DFT results

| Formula | Symmetry | Method | Result |
|---|---|---|---|
| Sc2IrGa3 | P6_3/mmc | DFT-r2SCAN | average QTAIM atomic volume of Sc 11.8 Å3; average QTAIM atomic volume of Ir 25.2 Å3; average QTAIM atomic volume of Ga 16.9 Å3 |
| CaNi5Ga7 | Imm2 | DFT-r2SCAN | average QTAIM atomic volume of Ca 12.2 Å3; average QTAIM atomic volume of Ni 13.2 Å3; average QTAIM atomic volume of Ga 14.6 Å3 |
| YAuZn11 | C2/m | DFT-r2SCAN | average QTAIM atomic volume of Y 16.2 Å3; average QTAIM atomic volume of Au 21.4 Å3; average QTAIM atomic volume of Zn 14.9 Å3 |
| Cu2ZnTiS4 | I-42m | DFT-r2SCAN | average QTAIM atomic volume of Cu 13.5 Å3; average QTAIM atomic volume of Zn 12.9 Å3; average QTAIM atomic volume of Ti 10.6 Å3; average QTAIM atomic volume of S 25.0 Å3 |
| BF3 | P2_1/c | r2SCAN+rVV10 | average QTAIM atomic volume of B 1.2 Å3; average QTAIM atomic volume of F 16.0 Å3 |
| Pt5CuAg2 | I4/mmm | DFT-r2SCAN | average QTAIM atomic volume of Pt 16.6 Å3; average QTAIM atomic volume of Cu 9.8 Å3; average QTAIM atomic volume of Ag 14.7 Å3 |
| YRh2Pt3 | Cmmm | DFT-r2SCAN | average QTAIM atomic volume of Y 14.8 Å3; average QTAIM atomic volume of Pt 18.8 Å3; average QTAIM atomic volume of Rh 16.7 Å3 |
| Y2AlSe | Cmcm | DFT-r2SCAN | average QTAIM atomic volume of Y 17.6 Å3; average QTAIM atomic volume of Al 30.6 Å3; average QTAIM atomic volume of Se 32.8 Å3 |